Computed values

The (11-20) surface of AgInSn (space group R3m) (8.4 Å film) was studied in MACE-MPA-0 (machine-learned potential), where its surface energy σ equals 0.3 J/m². Within PET-OMat-S (machine-learned potential), a (1 0 1)-oriented Hf2Ru surface (space group P4/mmm) (12.3 Å thick layer) is found to have a surface energy σ of 2.1 J/m². a (1 1 0)-oriented Hf2TaNi surface (space group P4/mmm) (13.2 Å thick layer) was studied in PET-OMat-S (machine-learned potential), where its surface energy σ equals 1.7 J/m². The (10-10) surface of TaCrAlC (space group P63mc) (10.3 Å film) was studied in HSE06 (remark: doubtful: it includes the strain energy of another functional's geometry), where its surface energy σ equals 1.6 J/m². Within PBEsol, a (1 0 0)-oriented BaCoSi surface (space group P4/nmm) (5.8 Å thick layer) is found to have a surface energy σ of 1.0 J/m². Within PET-MAD-S 1.6 (machine-learned potential), a (11-20)-oriented Hg2ZnSe3 surface (space group P3m1) (8.4 Å thick layer) is found to have a surface energy σ of 0.2 J/m². a (0 0 1)-oriented CaPdAs2 surface (space group Cmcm) (9.3 Å thick layer) was studied in HSE03 (remark: doubtful: it includes the strain energy of another functional's geometry), where its surface energy σ equals 0.6 J/m². Within HSE06, a (1 0 0)-oriented InAl2N3 surface (space group Imm2) (9.6 Å thick layer) is found to have a surface energy σ of 1.9 J/m². Within MACE-MPA-0 (machine-learned potential), a (0 1 0)-oriented TiMo11 surface (space group Cmmm) (6.6 Å thick layer) is found to have a surface energy σ of 2.9 J/m². The (100) surface of UCuSb2 (space group P4/nmm) (6.4 Å film) was studied in rMS-RPBEl (remark: doubtful: it includes the strain energy of another functional's geometry), where its surface energy σ equals 0.9 J/m². Within r2SCAN, a (1 0 0)-oriented LaSnO surface (space group P4/nmm) (4.0 Å thick layer) is found to have a surface energy σ of 0.7 J/m². Within PET-OMat-S (machine-learned potential), a (1 1 0)-oriented Sc4NiCu3 surface (space group P4/mmm) (4.5 Å thick layer) is found to have a surface energy σ of 1.1 J/m². Within N12, a (1 0 0)-oriented Mg2LaPt2 surface (space group I4/mmm) (6.1 Å thick layer) (remark: doubtful: it includes the strain energy of another functional's geometry) is found to have a surface energy σ of 1.2 J/m². a (11-20)-oriented Rh2Co4Pt surface (space group R3m) (6.5 Å thick layer) was studied in vdW-DF2 (remark: doubtful: it includes the strain energy of another functional's geometry), where its surface energy σ equals 1.5 J/m². Within optB88-vdW, the (010) surface of Y2RhSn (space group P21/m) (3.9 Å film) (remark: doubtful: it includes the strain energy of another functional's geometry) is found to have a surface energy σ of 1.2 J/m². Within SOGGA, a (1 0 0)-oriented CoPd3Ni4 surface (space group I4/mmm) (9.2 Å thick layer) (remark: doubtful: it includes the strain energy of another functional's geometry) is found to have a surface energy σ of 2.3 J/m².